Q: What does PBEsol ΔSCF on r²SCAN+rVV10 geometries give for a surface Ru atom (bonded to H, 6 Al and 4 Ru, and to C and In of the adsorbate; 0.2 Å above the adsorbate-free surface's top heavy atom; one of 2 alike) beside intact adsorbed InMe3 on clean (110)-oriented RuAl surface (coverage 1.00 per nm²) (remark: its lab check passed, but had no case like this; at best metastable, as a reacted form is lower)?
A: The core-level Ru 3d5/2 binding-energy shift (relative to the substrate's own line) is 0.25 eV.

Q: What does RPBE//r²SCAN+rVV10 give for the reaction Si2Cl6(g) → SiCl3* + SiCl3* (dissociative adsorption) at two bonded surface atoms (bare Si and bare Si) on otherwise hydrogen-covered (110) surface of silicon (1.25 nm² cell) (remark: not checked against measurements)?
A: The reaction energy (from the separated reactants to the product) is 0.00 eV.

Q: What does r²SCAN-D4//ωB97X-D3(BJ) give for the reaction H3PO3(g) + e⁻ → HOPHO2⁻(g) + H(g) (parent molecule: phosphonic acid) (remark: not checked against measurements)?
A: The thermochemical threshold energy at 0 K is 0.62 eV.

Task: estimate the r²SCAN result for an O atom (bonded to 1 In, 1 Ga and 1 Zn; 3.31 Å from the defect) at an O vacancy holding one H (charge +1; as H on metal; the missing O was bonded to 1 In, 1 Ga and 1 Zn; nearest metals Zn at 1.8 Å, In at 2.0 Å, Ga at 2.8 Å, Zn at 3.0 Å and Zn at 3.3 Å) in amorphous InGaZnO4 of low density (5.24 g/cm³) (remark: such values missed their lab check; a learned potential made the glass; the structure isn't a minimum in HSE06).
Answer: quadrupole coupling C_Q of ¹⁷O -3.97 MHz and field-gradient asymmetry η 0.50

Task: estimate the PBE0-D3(BJ)//ωB97X-D3(BJ) result for gaseous RhMe⁺ (doublet, cation of: methylrhodium).
Answer: electronic energy of the quartet relative to the doublet 0.18 eV

Task: estimate the r²SCAN result for S_Si substitutional defect at the coincidence-site interface of tetragonal-phase MoSi2(110) and Ta-terminated WC-structured TaN(0001) (one solute atom per 0.71 nm², matched at 4:9 surface cells, rotated by 0.1°, TaN strained by 2.8% and 2.5%) (remark: this method missed its lab check; an idealized interface, with no sites tried inside the TaN; the host has moments that may be an artifact; the conductor would break within itself first).
Answer: Rice-Wang change in the work of separation per solute atom (negative if embrittling) (solute on the MoSi2 fracture surface) -1.66 eV and change in the work of separation per area (solute on the MoSi2 fracture surface) -0.38 J/m²

Task: estimate the ωB97M-V//ωB97X-D3(BJ) result for the gas-phase dissociative electron attachment e⁻ + Ti(NMe2) → Ti⁻ + NMe2 (remark: not checked against measurements; a ground state's spin is unsure).
Answer: thermochemical threshold energy at 0 K 2.63 eV

Task: estimate the ωB97M-V//ωB97X-D3(BJ) result for the Fe(CO)4 + C2H4 dissociation channel of the isolated Fe(C2H4)(CO)4 molecule (remark: not checked against measurements; the double hybrid and the other functionals disagree; a ground state's spin is unsure).
Answer: bond dissociation energy at 0 K 1.11 eV

Q: What does transition-state theory on HSE06-D3(BJ)//r²SCAN+rVV10 give for the reaction [C2H3O2]* + Mo(NMe2)4 → NMe2* + [C2H3O2]Mo(NMe2)3 (Mo(NMe2)4 = tetrakis(dimethylamido)molybdenum) at a full inhibitor layer of acetic acid (bound by AcOH + NH2* → C2H3O2* + NH3; 4.3 per nm²) on amorphous Si3N4 with 4.3 NH2 and 4.3 NH per nm² (1.16 nm² cell, gas at 10 Pa) (remark: not checked against measurements; its edge-sharing tetrahedra may be unusually reactive; one patch of a glass that a learned potential made; the slab has a lower form; with estimated vibrations)?
A: The log10 of the rate constant of the reaction from the adsorbed state in s⁻¹ (250 °C) is -19.0.

Q: What does r²SCAN + Boltzmann transport with electron-phonon scattering give for C49 hafnium disilicide (space group No. 63) (axes c < a < b) (remark: this method missed its lab check)?
A: The phonon-limited resistivity at 295 K (along a) is 14.1 μΩ cm, the phonon-limited resistivity at 295 K (along b) is 35.9 μΩ cm, the phonon-limited resistivity at 295 K (along c) is 11.7 μΩ cm, the phonon-limited resistivity at 295 K (from the conductivity's mean over directions) is 16.3 μΩ cm and the electron mean free path at 295 K, as ρλ over the phonon-limited resistivity is 13.2 nm.

Q: What does HSE06 on r²SCAN geometries give for an O atom (neighbours Ga at 1.82 Å (which has 3 O), Ga at 1.86 Å (5 O), In at 2.11 Å (6 O); 3.04 Å from the defect) at an O vacancy (charge +1; the missing O was bonded to 1 Ga and 2 Zn; nearest metals Ga at 1.8 Å, Zn at 2.0 Å, Zn at 2.3 Å, Ga at 3.2 Å and Ga at 3.5 Å) in amorphous InGaZnO_x (In/Ga/Zn molar ratio 1/4/1) (remark: a learned potential made the glass; this form is never the stable one in HSE06)?
A: The net s spin on the atom (in its PAW sphere) is 0.005 electrons and the net p spin on the atom (in its PAW sphere) is 0.029 electrons.

Q: What does RPBE//rev-vdW-DF2 give for NH2NH adsorbed on Mo(110) precovered with 7.1 F per nm² (1.12 nm² cell) (remark: the same calculation in rev-vdW-DF2 missed its lab check on clean surfaces; the layer rearranges into a higher form than its reference, and a lower one may exist)?
A: The formation energy (against NH3(g) and H2(g)) is 1.00 eV and the change in adsorption energy from the clean surface (positive if weaker) is 0.44 eV.

Q: What does harmonic transition-state theory on rev-vdW-DF2 give for I atom transfer from adsorbed SiI2 to the Si-terminated (112) surface of tetragonal WSi2, leaving SiI* (remark: this method missed its lab check on barriers; a pose with a barely broken bond is lower; the saddle is mainly another motion than the bond's breaking)?
A: The log10 of the forward rate constant in s⁻¹ (200 °C) is 11.8, the log10 of the forward rate constant in s⁻¹ (300 °C) is 11.9 and the log10 of the forward rate constant in s⁻¹ (400 °C) is 11.9.

Q: What does r²SCAN give for As substituting for Si at the (101) twin boundary in C54 TiSi2 (most stable site, one solute atom per 0.80 nm², with a the shortest axis and c the longest)?
A: The shortest As-Ti distance from the solute is 2.52 Å, the shortest As-Si distance from the solute is 2.59 Å, the Bader charge of the As solute is -1.00 e and the Voronoi volume of the As solute is 14.2 Å³.

Q: What does PBE0-D3(BJ) give for the gas-phase reaction Al(dmap)3 → Al(dmap)2 + dmap (dmap: 1-dimethylamino-2-propoxo) (remark: not checked against measurements)?
A: The bond dissociation enthalpy at 298 K is 473.2 kJ/mol and the reaction entropy at 298 K and 1 bar is 221 J/(mol K).

Task: estimate the r²SCAN+rVV10 result for the etch step (*O)2SiF2 + HF(g) + HF(g) → (*O)SiF3 + *OH + HF(g) (HF breaking the Si-O back bond, with a second HF as the proton's relay) on F-terminated α-quartz SiO2(0001) (9.7 F/nm²) (1.44 nm² cell).
Answer: zero-point correction to the activation barrier (from the adsorbed state) -0.06 eV, zero-point correction to the transition-state energy (relative to the separated reactants) 0.08 eV, zero-point correction to the co-adsorption energy of both molecules before reaction 0.14 eV and zero-point correction to the reaction energy (from the separated reactants to the separated products) 0.09 eV